Calculated properties

one Ni atom on free-standing pristine monolayer 1H-NbS2, where it lands, in a periodic sheet of 48 atoms by rev-vdW-DF2 → Φ (atom side) 6.03 eV
Rh2Si-terminated MnP-type RhSi(101) / 7 atomic planes of N-terminated rock-salt TiN(111) / Rh2Si-terminated MnP-type RhSi(101) junction, stack listed bottom to top, 4:14:4 surface unit cells, maximum strain 3.8%, twist between close-packed rows of successive crystals 8° then 8°, leads aligned by r²SCAN + Landauer transport (remark: this method missed its lab check on sharp joins of pure metals; an idealized interface; may not be converged; a lower structure may exist) → specific resistance 10.7 fΩ m², electron reflection coefficient R (mean) 69.0 %, ballistic Landauer conductance per unit area 0.06456 ×10¹⁵ S/m²
one hafnium atom on an unsupported 1T-phase PtSe₂ monolayer with one selenium vacancy on the upper side, adsorbed state for incidence from below by r²SCAN+rVV10 → electrons lost by Hf according to Bader charge analysis 1.59 e, Hirshfeld magnetic moment of Hf 0.30 μ_B, total spin moment M_tot 2 μ_B, minimum Hf–Se distance 2.45 angstrom, minimum Hf–Pt distance 3.06 angstrom
clean tungsten (110) surface, reaction Hf(NMe2)4 → C8H23HfN4* + H* (by C-H scission; Hf(NMe2)4 = tetrakis(dimethylamido)hafnium) at a full inhibitor layer of methanethiol (bound by MeSH → CH3S* + ½ H2; 8.1 per nm²), 1.48 nm² slab cell, gas phase at 10 Pa by transition-state theory on optB88-vdW//r²SCAN+rVV10 (remark: not checked against measurements; a product has no bond to the surface, and might desorb; with estimated vibrations) → log10 of the rate constant of the reverse reaction in s⁻¹ at 250 °C -3.9